DFT results

SrHF (space group P4/nmm), O replacing F (O(F)), 1 in 8 by B3LYP -> calculated width of the largest electronic gap close to E_F 3.434 eV, calculated energy gap between occupied and unoccupied states 0.738 eV, net spin magnetisation per cell 1 μB, maximum site-projected spin moment 0.408 μB
YScO3 (space group Pnma), Nb substituting for Y, 25% Nb by TASK -> calculated width of the largest electronic gap close to E_F 3.543 eV, calculated energy gap between occupied and unoccupied states 0.933 eV; vs lab value: YScO3 (phase not stated): band gap 5.8 eV (film, co-sputtered on Ge)
RhNb (100) surface (space group Pmma), 20.4 Å film by SG4 -> vacuum work function 4.17 eV
MoOCl4 (space group I4), F replacing O (F(O)), 1 in 4 by rVV10 -> calculated width of the largest electronic gap close to E_F 1.022 eV
TaMo3 (space group P4/mmm), neutral Ta-on-Mo antisite (site 2 of 4), 32-atom cell, Mo-rich by BEEF-vdW (remark: doubtful: it includes the strain energy of another functional's geometry) -> E_form -0.05 eV
NiPtCo3Fe5 (110) surface (space group P4mm), 5.8 Å film by HSEsol -> vacuum work function 4.90 eV
AcCsS2 (space group R3m), neutral Ac-on-Cs antisite defect (Ac(Cs)), 28-atom cell by r²SCAN (remark: doubtful: the moment doesn't fit the electron count, so bands are partly filled on this k-mesh) -> net spin magnetisation per cell 1.25 μB, maximum site-projected spin moment 0.283 μB
B4PAs2Sb (11-20) surface (space group R3m), 5.1 Å film by r²SCAN -> vacuum work function 5.44 eV
Pt4NiGa (space group Cmmm), (010) surface, 11.1 Å film by BLYP -> vacuum work function 5.01 eV
GaPt2Y, thin (10-10)-oriented layer, about 11 Å thick (on the ordered crystal's own axes), with Ni for the outermost Pt by HSE06 -> calculated band gap 0.00 eV
TaRb3S2Se2 (space group Fmm2) by r²SCAN -> unit cell dimension a 10.41 Å, unit-cell parameter b 12.66 Å, lattice constant c 8.454 Å
Ga2Au2Ba (100) surface (space group I4/mmm), 6.8 Å film by r²SCAN -> average DOS within approximately ±0.2 eV of the Fermi level 0.539 states/eV per atom
MoCs2OBr5 (space group I4mm), N replacing O (N(O)), 1 in 4 by r2SCAN+rVV10 -> ΔE_sub 3.25 eV
Mo4Ta5Hf (101) surface (space group P4/mmm), 6.3 Å film by HISS -> average DOS within approximately ±0.2 eV of the Fermi level 0.728 states/eV per atom
TiTaAl (space group P63/mmc), (10-10) surface, 11.8 Å film by SCAN+rVV10 (remark: doubtful: it includes the strain energy of another functional's geometry) -> surface energy 2.71 J/m^2
CoMn3 (0001) surface (space group P63/mmc), 7.8 Å film by PBEsol -> average DOS within approximately ±0.2 eV of the Fermi level 1.359 states/eV per atom
Ga2Al2Li4Te5Se3 (space group P1) by PBEsol -> average distance from Se to its 4 nearest neighbors 2.501 Å
Ni3Co8Fe (10-10) surface (space group P-31m), 11.1 Å film by optB88-vdW -> calculated band gap 0.00 eV
Sr4O3F2 (010) surface (space group C2/m), 3.6 Å film by LDA (remark: doubtful: it includes the strain energy of another functional's geometry) -> surface energy 0.98 J/m^2
AlPt3 (space group I4/mcm), Nb replacing Al (Nb(Al)), 12.5% Nb by PBEsol -> average DOS within approximately ±0.4 eV of the Fermi level 0.523 states/eV per atom
Cu2O3 (space group Cmmm) by PBEsol -> average DOS within approximately ±0.4 eV of the Fermi level 0.644 states/eV per atom, DOS spin polarization near E_F -2.59 %, maximum site-projected spin moment 0.180 μB
InNbTi2 (001) surface (space group Cmcm), 9.4 Å film by mBEEF -> vacuum work function 4.36 eV
Ca3InNSb2 (space group Immm), Te substituting for Sb, 1 in 10 by mBEEF -> average DOS within approximately ±0.4 eV of the Fermi level 0.110 states/eV per atom
Sn4ZrS2Se8 (space group Cm) by rVV10 -> calculated band gap 0.00 eV
AlZn3Ag4Ca2 (space group C222), Cd replacing Zn (Cd(Zn)) (8-fold site), 1 in 9 by WC (remark: doubtful) -> average DOS within approximately ±0.4 eV of the Fermi level 0.414 states/eV per atom
Al3Zn4La2Si (space group P-4m2), neutral vacant Al site (Va(Al)) (5-fold site), 40-atom cell, from the pure elements by SG4 (remark: doubtful: it includes the strain energy of another functional's geometry) -> E_form 1.43 eV
Hf2Ta3Nb2C7 (space group I4mm) by PBEsol -> ΔE_f -0.77 eV atom⁻¹
Bi2La6AsTe3 (space group P-1), Pb replacing Bi (Pb(Bi)), 1 in 6 by PBEsol -> ΔE_sub 0.87 eV
chalcopyrite MgSiP2 (space group I-42d), Zr substituting for Mg, 1 in 10 by WC -> net spin magnetisation per cell 1.926 μB, maximum site-projected spin moment 0.976 μB
Sr2Au4AgSn3 (space group P-4m2), neutral Sr-on-Sn antisite (5-fold site), 30-atom cell, from the pure elements by r²SCAN -> E_form 0.45 eV
Pt3CoCa2Si4 (space group P-4m2), neutral vacant Si site (Va(Si)) (site 1 of 3), 30-atom cell, from the pure elements by r2SCAN+rVV10 (remark: doubtful: it includes the strain energy of another functional's geometry) -> E_form 1.47 eV
Al8PtCuGd2Ge4 (space group C2/m) by MACE-MPA-0 (machine-learned potential) -> v_t (polycrystal) 2.521 km s⁻¹, Debye temperature from elastic wave velocities 311.5 K